DFT results

Task: estimate the PBEsol ΔSCF on r²SCAN+rVV10 geometries result for a surface Zr atom (bonded to 6 O, and to N of the adsorbate; 1.5 Å below the adsorbate-free surface's top heavy atom; one of 2 alike) beside the adsorbed product of the step O-H* + Ti(NMe2)4 → O-Ti(NMe2)3* + HNMe2 on hydroxylated m-ZrO2(-111) at a bridging OH coverage of 4.5 nm⁻² (areal coverage of 0.75 per square nanometer) (remark: its lab check passed, but had no case like this; its calibration, in a metal, may not carry over; the product may have lower forms; less sure for a transition metal in a compound).
Answer: Zr 3d5/2 core-level binding energy (CLBE, from the surface's pre-adsorption vacuum level, aligned to one measured peak) 185.67 eV

Q: What does DFT (LDA) give for wurtzite GaN with Fe on 4.17% of the cation sites (stress-free, one quasi-random Ga46Fe2N48 cell) (remark: not checked against measurements)?
A: The kt^2 is 1.6 %.

Q: What does DFT-HSE06 give for the S_{N}–Zn_{Al} complex in w-aluminum nitride (charge +1, spin 1/2, about Cs symmetry, nucleus: N with 4 Al at 1.89 to 1.90 Å, 2.91 Å from the atom with the most spin, mean of 2 alike)?
A: The isotropic part of the nitrogen-14 hyperfine tensor is 2.74 MHz, the axial part b of the ¹⁴N hyperfine interaction (A∥ = a_iso + 2b) is 2.98 MHz, the ¹⁴N nuclear quadrupole coupling constant is 0.34 MHz, the ηQ is 0.17, the spin density integrated over the atom's Voronoi cell is 0.053 electrons and the PAW-sphere s spin population of the atom is 0.002 electrons.

Task: estimate the r²SCAN on HSE06 geometries result for N on C's site next to S on C's site in 4H-SiC in P63mc (4H polytype, charge 0, spin 1/2, on the hexagonal site of C and the quasi-cubic site of C, about Cs symmetry, nucleus: C with 4 Si at 1.84 to 1.89 Å, 1.84 Å from the atom with the most spin) (remark: probably depends on the cell's size; rough, as it's sensitive to the k-mesh; in a test radical the isotropic part was over 25% off the all-electron value).
Answer: ¹³C Fermi contact term a 49.1 MHz and ¹³C anisotropic hyperfine parameter b (A∥ = a + 2b) 1.27 MHz

Q: What does r²SCAN + one-dimensional multiphonon theory with HSE06 coupling give for the point defect N_{O} in zircon-type hafnium orthosilicate (μ_tot(q = +1) = 0 μB, μ_tot(q = 0) = 1 μB) (remark: one charge is never the lowest (negative U); the same atoms are lower as another defect; the spin is unsure; a lower electronic state was found; one vibration describes it poorly; from an extrapolated curve; other routes probably dominate; such values missed their lab check badly, and real capture can be far faster)?
A: The direct multiphonon-emission cross section for conduction-band electron capture at 300 K, q = +1 is 2.6e-15 cm².

Task: estimate the r²SCAN+rVV10 on rescaled rev-vdW-DF2 geometries result for Rh in place of one Si atom 2.7 Å below the Si-terminated IrSi(011) surface (axes b < a < c) (remark: the same calculation in rev-vdW-DF2 missed its lab check on pure metals; a whole plane shifted sideways, so it may depend on the slab's size; reference state: a whole plane shifted sideways, so it may depend on the slab's size).
Answer: segregation energy ΔE_seg referenced to a like site 4.5 Å beneath the surface (negative values favour this site) 0.35 eV

Task: estimate the TASK result for the O_C defect near the polar-face SiO2/4H-SiC interface (4H-SiC(000-1) C face against SiO2, interface 2, 3.6 Å into the 4H-SiC, 4 Si nearest neighbours) (remark: one site in one model; a metastable level in HSE06; the same calculation in HSE06 missed its lab check).
Answer: Et − Ev (+2/+1), 4H-SiC 1.39 eV and Et − Ev (+1/0), 4H-SiC 0.47 eV

Q: What does optB88-vdW//rev-vdW-DF2 give for acetylacetonate loss Ir(acac)(CO)2* → Ir(CO)2* + acac* over Ir(111) carrying a preadsorbed Zn layer of 15.5 per nm² (1.61 nm² cell, acac: acetylacetonate) (remark: the same calculation in rev-vdW-DF2 missed its lab check on clean surfaces' barriers; DFT didn't follow the whole path; it binds differently on the clean surface)?
A: The coverage-induced shift of the transition-state energy from its clean-surface value, both relative to the gas phase is 1.51 eV.

Task: estimate the PBEsol ΔSCF on r²SCAN+rVV10 geometries result for a Cl atom (bonded to Mo, and to Si and Co of the surface; one of 2 alike) of intact adsorbed MoCl5 on bare CoSi2(111), ending in a Si-Co-Si trilayer (coverage 0.91 per nm²) (remark: not checked against measurements; at best metastable, as a reacted form is lower).
Answer: ΔBE(Cl 2p3/2) vs. Cl bonded to H in HCl(g) (adsorbate-free surface work function Φ added) -3.32 eV

Q: What does PBEsol on HSE06 geometries give for the point defect Os_{Al} in sapphire (aluminum oxide) (charge 0, spin 1/2, about C3 symmetry, nucleus: O with 4 Al at 1.84 to 1.99 Å, 4.39 Å from the atom with the most spin, mean of 3 alike)?
A: The ¹⁷O isotropic hyperfine coupling constant is -1.72 MHz, the ¹⁷O anisotropic hfi parameter (A∥ − a)/2 is -0.44 MHz, the ¹⁷O quadrupolar coupling constant CQ is 2.08 MHz and the spin density integrated over the atom's Voronoi cell is 0.002 electrons.

Task: estimate the DFT-r2SCAN result for an In atom (bonded to 6 O; 3.92 Å from the defect) at an O vacancy (charge +2; the missing O was bonded to 2 In and 1 Ga; nearest metals Ga at 2.3 Å, In at 2.5 Å, In at 2.5 Å, Ga at 2.6 Å and In at 2.9 Å) in indium gallium oxide (amorphous, 3 In per 1 Ga) (remark: such values missed their lab check, which had only other elements; a learned potential made the glass).
Answer: ¹¹⁵In quadrupolar coupling constant C_Q -175 MHz and asymmetry parameter η of the electric field gradient tensor 0.59

Task: estimate the HSE06 on r²SCAN geometries result for an O atom (bonded to 3 In; 1.84 Å from the defect) at an O vacancy holding two H (charge +2; as one H on metal and a hydroxyl; the missing O was bonded to 4 In; nearest metals In at 2.1 Å, In at 2.3 Å, In at 2.3 Å, In at 2.7 Å and Zn at 3.7 Å) in amorphous In-Zn oxide (In:Zn = 2:1) (remark: such values missed their lab check; a learned potential made the glass).
Answer: ¹⁷O NMR quadrupolar coupling parameter C_Q 4.99 MHz

Q: What does r²SCAN+rVV10//rev-vdW-DF2 give for the surface reaction Ru(acac)2(CO)2* -> Ru(CH3C(O)CHC(CH2)O)(acac)(CO)2* + H* on the (0001) surface of Ru precovered with 5.7 NH per nm² (1.59 nm² cell, acac: acetylacetonate) (remark: the same calculation in rev-vdW-DF2 missed its lab check on clean surfaces' barriers)?
A: The forward activation barrier from the adsorbed reactant is 0.10 eV and the coverage-induced shift of the transition-state energy from its clean-surface value, both relative to the gas phase is 0.79 eV.

Q: What does RPBE ΔSCF on r²SCAN+rVV10 geometries give for a C atom (bonded to H, C and S, and to Co of the surface; one of 2 alike) of intact adsorbed thiophene on clean (0001) surface of cobalt (areal coverage of 1.19 per square nanometer) (remark: its lab check passed, but had no case like this; at best metastable, as a reacted form is lower)?
A: The C 1s binding energy (referenced to the Fermi level, calibrated to one measured line) is 284.53 eV.

Task: estimate the DFT-r2SCAN result for the point defect B_{Be} in wurtzite beryllia (total magnetization (μB): 1 for q = -2, 0 for q = -3, metastable minimum for q = -2) (remark: one charge is never the lowest (negative U); one vibration describes it poorly; such values missed their lab check).
Answer: Huang–Rhys S of the final charge state -2 after a vertical transition at the geometry of charge state -3 34, 1D effective phonon energy ħΩ, charge -2, -2/-3 CCD 65 meV, Huang–Rhys S of the final charge state -3 after a vertical transition at the geometry of charge state -2 32, 1D effective phonon energy ħΩ, charge -3, -2/-3 CCD 72 meV and emission FWHM at 0 K for hole capture in charge state -3 0.72 eV

Q: What does PBEsol ΔSCF on r²SCAN+rVV10 geometries give for an F atom (bonded to Si, and to Mo of the surface) of intact adsorbed SiF2 on bare Mo(110) (coverage 0.89 per nm²) (remark: its lab check passed, but had no case like this)?
A: The F 1s binding energy (referenced to the Fermi level, calibrated to one measured line) is 685.28 eV.